First-principles data

Calculations on ZnCN2 (space group P6_3/mmc) with PBEsol+SOC (remark: doubtful) yield a directionally averaged hole effective mass (harmonic mean) of 1.428 m₀.
With r2SCAN+rVV10, we obtain for SnPb2S3 (space group Amm2) (remark: doubtful) a directionally averaged hole effective mass (harmonic mean) of 0.265 m₀.
With r²SCAN, we obtain for MnNaKH6 (space group P4_2/mmc) (remark: doubtful) a directionally averaged hole effective mass (harmonic mean) of 2.293 m₀.
With r2SCAN+D3(BJ), we obtain for C7H8S (space group P2_1) a directionally averaged hole effective mass (harmonic mean) of 5.193 m₀.
With SCAN, we obtain for PbInTlCaCl6 (space group R3) (remark: doubtful) a directionally averaged hole effective mass (harmonic mean) of 5.928 m₀.
Calculations on F (space group C2/m) with HSE06+D3(BJ) (remark: doubtful) yield a directionally averaged hole effective mass (harmonic mean) of 6.064 m₀.
With vdW-DF-C09, we obtain for Cd4SnTe5 (space group R3m) a directionally averaged hole effective mass (harmonic mean) of 0.677 m₀.
Calculations on Al2CS (space group I-42d) with r²SCAN (remark: doubtful) yield a directionally averaged hole effective mass (harmonic mean) of 0.520 m₀.
Calculations on SbCl5 (space group P63/mmc) (at 0.5 GPa) with rev-vdW-DF2 (remark: doubtful) yield a directionally averaged hole effective mass (harmonic mean) of 3.517 m₀.
Calculations on CaSrNI (space group R-3m) with r²SCAN (remark: doubtful) yield a directionally averaged hole effective mass (harmonic mean) of 3.428 m₀.
With HSE06, we obtain for CuKSe (space group P4/nmm) (remark: doubtful) a directionally averaged hole effective mass (harmonic mean) of 0.540 m₀.
Calculations on CuScOS (space group R-3m) with r²SCAN yield a directionally averaged hole effective mass (harmonic mean) of 0.852 m₀.